First-principles data

Q: What does PBEsol give for HfSi2O6 (No. 5)?
A: The computed minimum direct band gap is 5.375 eV.

Task: estimate the HSE06 result for chromium fluoride (CrF6) (No. 148).
Answer: computed minimum direct band gap 3.462 eV

Task: estimate the HSE06+BSE result for SrPdH6 (R-3m).
Answer: power reflection coefficient at 589 nm 20.73 % and real part of the complex refractive index at 589 nm 2.671

Task: estimate the BEEF-vdW result for hafnium zirconium indium carbide (Hf3ZrIn2C2) (No. 164) (P-3m1-type order, 0% pairs of dissimilar atoms) (remark: doubtful: it includes the strain energy of another functional's geometry).
Answer: formation energy -0.71 eV atom⁻¹

Q: What does PBEsol+D3 give for CO2 (No. 136) (at a pressure of 1.5 GPa)?
A: The lowest zone-center optical phonon frequency (negative if imaginary) is 120.6 cm-1.

Task: estimate the PBEsol+DMFT result for MnCoSi2 (P21).
Answer: computed VBM–CBM gap 0.00 eV

Task: estimate the vdW-DF3-opt1 result for the Ir-Co-Al compound IrCo3Al4 (No. 123).
Answer: volume per atom 11.8 Å^3/atom

Task: estimate the WC result for AlSc2InN4 (P2/m) (remark: doubtful).
Answer: harmonic mean of the directional hole effective masses 0.843 m0